* SnVMoS6 [#156], external pressure of 3 GPa: hybrid DFT (HSE06) density of states within about 0.2 eV of the Fermi level 0.108 states/eV per atom, spin polarisation near the Fermi level 34.94 %, largest spin moment on one atom 1.214 μB
* Cr5Te4 [#87], same cell size and shape as Ti5Te4: DFT (r2SCAN) (remark: doubtful) density of states within about 0.2 eV of the Fermi level 0.509 states/eV per atom, spin polarisation near the Fermi level 5.83 %, largest spin moment on one atom 3.471 μB
* B5N4Sb [Imm2]: GFN1-xTB (tight binding) density of states within about 0.2 eV of the Fermi level 0.095 states/eV per atom
* Ti2Fe2Ir2SnAl [P-4m2], -2% uniaxial strain along [110]: HISS density of states within about 0.2 eV of the Fermi level 0.103 states/eV per atom, spin polarisation near the Fermi level 97.90 %
* orthorhombic NiGe, +2.25% shear, axes [010] and [100]: OFR2 density of states within about 0.2 eV of the Fermi level 0.320 states/eV per atom
* Hf2VSe4Te2 [C2/m], at 6 GPa: DFT-LDA density of states within about 0.2 eV of the Fermi level 0.533 states/eV per atom, spin polarisation near the Fermi level 60.27 %, largest spin moment on one atom 1.478 μB
* SrAuAs [#187]: hybrid DFT (HSE06) density of states within about 0.2 eV of the Fermi level 0.145 states/eV per atom
* Ta2Mo2CN3 [#156], ε_[0001] = +1%, uniaxial: SCAN density of states within about 0.2 eV of the Fermi level 0.314 states/eV per atom
* Ta2VWN4 [P3m1], -3.6% biaxial strain in the (0001) plane: DFT (PBEsol) density of states within about 0.2 eV of the Fermi level 0.228 states/eV per atom, energy relative to the unstrained cell 68.51 meV/atom, mean in-plane stress, positive in tension -32.55 GPa
* Ta2MoS4Se2 [#187], (0001) in-plane biaxial strain of +1.5%: rev-vdW-DF2 density of states within about 0.2 eV of the Fermi level 0.619 states/eV per atom, energy relative to the unstrained cell 5.996 meV/atom, mean in-plane stress, positive in tension 3.317 GPa
* W2MoCo3 [#25], external pressure of 3 GPa: r2SCAN+rVV10 density of states within about 0.2 eV of the Fermi level 1.058 states/eV per atom
* LiS8 [#8], external pressure of 3 GPa: DFT (r2SCAN) density of states within about 0.2 eV of the Fermi level 0.191 states/eV per atom
* MgAu2Ga [#225], (001) in-plane biaxial strain of +2.4%: DFT-LDA density of states within about 0.2 eV of the Fermi level 0.299 states/eV per atom
* Ru7Pt [#123]: OFR2 density of states within about 0.2 eV of the Fermi level 1.005 states/eV per atom
* TaNbV2Cr2 [Imm2]: DFT (PBEsol) density of states within about 0.2 eV of the Fermi level 0.486 states/eV per atom
* PdAuCu3In [#156]: DFT (r2SCAN) density of states within about 0.2 eV of the Fermi level 0.322 states/eV per atom
* PtPdGe2 [#31], +1.5% biaxial strain in (001), no Poisson relaxation: LAK density of states within about 0.2 eV of the Fermi level 0.248 states/eV per atom
* Mg2Sc2Pt3 [#166]: SCAN+rVV10 density of states within about 0.2 eV of the Fermi level 0.519 states/eV per atom
* Ca2LiIn3Al4 [#115]: DFT (PBEsol) (remark: doubtful) density of states within about 0.2 eV of the Fermi level 0.231 states/eV per atom
* CsCl-type VRu, external pressure of 12 GPa: vdW-DF-cx density of states within about 0.2 eV of the Fermi level 1.536 states/eV per atom, mean Fermi velocity 3.228 10⁵ m/s
* TiTaRu2Si4 [P4mm]: AM05 density of states within about 0.2 eV of the Fermi level 0.647 states/eV per atom
* WRu2Ni3Al4 [#99], +3% axial strain along [110] at fixed cross-section: MS0 density of states within about 0.2 eV of the Fermi level 0.591 states/eV per atom
* PbHgS2 [#12]: DFT (PBEsol) density of states within about 0.2 eV of the Fermi level 0.104 states/eV per atom
* MnIr2Sn [Fm-3m]: hybrid DFT (HSE06) density of states within about 0.2 eV of the Fermi level 0.253 states/eV per atom, spin polarisation near the Fermi level 88.57 %, largest spin moment on one atom 4.146 μB